A Ta atom occupying a Ni lattice site in nickel monoaluminide in #221 was studied in DFT-r2SCAN, where its net Bader charge of tantalum equals -1.58 e, its magnetic moment on the Ta atom equals 0.71 μB, its trace of the relaxation volume tensor equals 12.5 Å3, its nearest Ta–Al separation equals 2.61 Å and its nearest Ta–Ni separation equals 2.85 Å.
A surface Ta atom (bonded to 5 N, and to In of the adsorbate; 0.6 Å below the adsorbate-free surface's top heavy atom) beside reacted InMe3 (split into CH3In (on Ta) and 2 × CH3 (on Ta)) on structurally distorted (100)-oriented cubic TaN with a bare surface (surface coverage 0.65 nm⁻²) was studied in r2SCAN on r2SCAN+rVV10 geometries (remark: the thin slab distorts; the surface is metastable, as it has a lower form; other products may be lower), where its ground-state Bader charge of Ta equals 1.75 e and its Bader charge on core-ionised Ta, counting the hole's positive charge equals 1.21 e.